First-principles data

Re6OsIr in P-6m2
functional: time-dependent r²SCAN
main EELS peak energy (TDDFT): 29.3 eV

Al3BC in P3m1, no. 156
functional: time-dependent r²SCAN
main EELS peak energy (TDDFT): 18.2 eV

titanium vanadium carbide TiVC2 in R-3m, no. 166
functional: time-dependent r²SCAN
main EELS peak energy (TDDFT): 24.9 eV

intermetallic WOs2Ir in Cmcm, no. 63
functional: time-dependent r²SCAN
main EELS peak energy (TDDFT): 30.1 eV